Compound; Space group; Case; Theory; Remark; Result
Ru2Al3; I4/mmm; O migration by the interstitial mechanism, in the fastest direction, within the (001) plane, under 1 bar of O2, as if the solution stayed dilute and no compound formed; PBEsol + harmonic transition-state theory on rescaled r2SCAN geometries and vibrations; "not checked against measurements; beyond the dilute limit, so only a formal value"; "log10 of the permeability in atoms/(m s) (100 °C) 29.4; log10 of the permeability in atoms/(m s) (400 °C) 24.2; log10 of the permeability in atoms/(m s) (800 °C) 21.9"
adsorbate-free Mo(110); -; C atom (bonded to H and 2 C, and to 2 Mo of the surface) of intact adsorbed hexafluoroacetylacetone (enol), coverage 0.89 per nm²; r2SCAN ΔSCF on r2SCAN+rVV10 geometries; its lab check passed, but had no case like this; core-level C 1s binding energy (from the Fermi level, calibrated to one measured line) 284.49 eV
α-aluminium oxide; -; Ru atom occupying an Al lattice site (Ru_Al), charge -1, no free-carrier scattering, 1e20 defects/cm³, averaged over directions; r2SCAN + T-matrix and Boltzmann transport; "this method missed its lab check on dopants that give free carriers; the defect's scattering is probably a little low"; "lattice thermal conductivity at 300 K (free paths limited by boundaries to 20 nm) 10.9 W/(m K); lattice thermal conductivity at 300 K (free paths limited by boundaries to 100 nm) 16.8 W/(m K); lattice thermal conductivity at 300 K (free paths limited by boundaries to 1000 nm) 24.4 W/(m K)"
tungsten incorporated at one Si lattice site 0.4 Å beneath the ZrSi2(021) surface (Si-terminated); -; axes c < a < b, W relaxes off the site; rev-vdW-DF2; "this method missed its lab check on pure metals; a host atom moved far off its site"; "substitution energy (W taken from solid W, Si returned to solid Si) 2.11 eV; segregation energy (from the like site 5.3 Å deep, negative if this site is favored) -1.14 eV"
monoclinic hafnium dioxide; No. 14; complex formed by a Zr atom occupying a Hf lattice site and H in an interstitial position (Zr_Hf–H_i), net spin 1 μB at charge 0 and 0 μB at charge -1, in a metastable form at charge 0; HSE06; "one charge is never the lowest (negative U); such energies were too low in their lab check"; "vertical emission energy if radiative (electron capture at charge 0) 1.07 eV; vertical photoionization energy (electron release from charge -1) 4.73 eV"
magnesium- and hafnium-codoped wurtzite AlN, with 16.7% and 16.7% of cation sites occupied, respectively; -; (0001) film at +1% biaxial strain, one quasi-random Al32Mg8Hf8N48 cell; r2SCAN+rVV10; -; "density 4.747 g/cm³; effective polar phonon frequency (perpendicular to c) 600 cm-1; effective polar phonon frequency (along c) 485 cm-1"
gas-phase reaction C2H6 → C2H5 + H; -; -; a collision-limit estimate on CCSD(T)//PBE0-D3(BJ) with Lindemann falloff; not checked against measurements; log10 of an upper bound on the rate constant in s⁻¹ (300 °C, in 100 Pa of N2) -20.9
CH3CH(O)CH2N(CH2)CH2 on Ni-terminated δ-Ni2Si(100), indexed with b < a < c; -; -; rev-vdW-DF2; this method missed its lab check; formation energy (against CH4(g), NH3(g), H2O(g) and H2(g)) 3.72 eV
amorphous InGaZnO4 generated with a cooling rate of 3 K/ps; -; "O atom (bonded to 1 In, 1 Ga and 1 Zn; to 1 In, 1 Ga and 2 Zn without the defect; 2.85 Å from the defect) at an O vacancy holding one H (charge -1; as H on metal; the missing O was bonded to 1 In, 1 Ga and 2 Zn; nearest metals Ga at 1.2 Å, Ga at 1.7 Å, Ga at 2.8 Å, Zn at 3.0 Å and In at 3.3 Å)"; HSE06 on r2SCAN geometries; "such values missed their lab check; a learned potential made the glass; it may ionize in a larger cell; metals trap two of the electrons, and in HSE06 such forms are almost never as stable as charge +1"; quadrupole coupling C_Q of ¹⁷O 4.03 MHz
interstitial N at the coincidence interface of C54 TiSi2(001) with Ta-terminated WC-type TaN(0001); -; one solute atom per 1.38 nm², matched at 7:19 surface cells, rotated by 4.2°, TaN strained by -1.2% and -1.8%, with a the shortest axis and c the longest; PBEsol; "not checked against measurements; an idealized interface, with no sites tried inside the TaN"; segregation energy from an interstitial site in bulk TiSi2 (negative if bound) (most stable site) -2.35 eV
perovskite KNbO3; -; (001) film at +1% biaxial strain, space group Amm2, pseudocubic axes a ≤ b; PBEsol; not checked against measurements; "lattice constant a 4.045 Å; lattice constant b 4.045 Å; lattice constant c 3.953 Å; volume per formula unit 64.68 Å³; mean bond angle at the anions that join octahedra 171.4 degrees"
Ru(C2H5)_ads → Ru_ads + C2H5_ads on ruthenium (10-11); -; -; r2SCAN+rVV10//rev-vdW-DF2; "the same calculation in rev-vdW-DF2 missed its lab check; an earlier saddle may be higher"; activation barrier from the adsorbed reactant 0.55 eV